Calculated properties

tetragonal WO3 in P4/ncc, +1.5% uniaxial strain along [110]
functional: PBEsol
computed band gap Eg: 0.67 eV
expt.: unstrained WO3 (phase not stated): band gap 2.8 eV (orthorhombic)

WVS₂Se₂ in P-6m2, hexagonal
functional: r2SCAN+rVV10
remark: doubtful: it includes the strain energy of another functional's geometry
formation energy from the elements: -0.84 eV/atom

ZnTaN₂ in P-6m2, hexagonal
functional: WC
density of states N(E) averaged over approximately EF ± 0.2 eV: 0.440 states/eV per atom
avg. Fermi velocity vF: 3.518 10⁵ m/s

Nb₂W₅ in C2/m, monoclinic
functional: PBEsol
density of states N(E) averaged over approximately EF ± 0.2 eV: 0.422 states/eV per atom

delta2-MoN
functional: r2SCAN
density of states N(E) averaged over approximately EF ± 0.2 eV: 0.446 states/eV per atom
avg. Fermi velocity vF: 7.271 10⁵ m/s

Al3PAs2 in I-4m2
functional: SCAN
directionally averaged hole effective mass (harmonic mean): 0.294 m0

BaPbHf₂O₆ in Pmm2, orthorhombic
functional: PBE
remark: doubtful
directionally averaged hole effective mass (harmonic mean): 1.640 m0

Li₆InAuS₄ in R-3, rhombohedral
functional: PBEsol
V/N: 18.0 Å^3/atom

Cs₂Mg₂SbBi in P4mm, tetragonal
functional: HSE06@PBE
computed band gap Eg: 1.24 eV

1T-PtSe2 in P-3m1, -1.5% biaxial strain in the (0001) plane
functional: LDA
density of states N(E) averaged over approximately EF ± 0.2 eV: 0.251 states/eV per atom
avg. Fermi velocity vF: 4.798 10⁵ m/s
energy difference ΔE with respect to the unstrained lattice: 6.094 meV/atom
⟨σ∥⟩ (tension positive): -3.253 GPa

MgCd₂Te₃ in Imm2, orthorhombic
functional: PBE
directionally averaged hole effective mass (harmonic mean): 0.252 m0

InGaAlSb₃ in P3m1, trigonal
functional: PBEsol
incompressibility: 49 GPa